First-principles data

compound; space group; method; reflectance (450 nm) [%]; reflectance (550 nm) [%]; reflectance (633 nm) [%]; reflectance (650 nm) [%]
intermetallic TaNb; Fd-3m; DFT (r2SCAN); 49; 44; 47; 50
intermetallic Pd5Sn3; Cmmm; DFT (r2SCAN); 43; 55; 58; 59
scandium palladium sulfide ScPd5S; P4/mmm; DFT (r2SCAN); 48; 54; 58; 58
intermetallic MgAu2Al; Fm-3m; DFT (r2SCAN); 84; 83; 77; 76
intermetallic ScGa7; Fm-3m; DFT (r2SCAN); 80; 80; 83; 84
bismuth indium niobium oxide BiInNbO6; P42nm; DFT (r2SCAN); 15; 22; 21; 21
lithium dysprosium antimonide Li3DySb2; P-3m1; DFT (r2SCAN); 39; 42; 44; 44
L12 Ag3Au; Pm-3m; DFT (r2SCAN); 74; 88; 95; 95
intermetallic Hf2RhCu; P4/mmm; DFT (r2SCAN); 40; 49; 59; 60
intermetallic Ta6MoCr; I4/mmm; DFT (r2SCAN); 51; 49; 53; 54
La2SI2; R-3m; r2SCAN+rVV10; 14; 24; 23; 23
intermetallic Sr2MgGa4Sn3; P-4m2; DFT (r2SCAN); 60; 59; 62; 62
intermetallic FeAu4; I4/mmm; DFT (r2SCAN); 55; 54; 68; 70
Nb6AlSn; Pm-3; DFT (r2SCAN); 56; 56; 58; 58
intermetallic Cr3RuRh2; P4/mmm; DFT (r2SCAN); 57; 61; 71; 71
Tl2Cu2GeTe4; Fmm2; r2SCAN+rVV10; 41; 41; 41; 42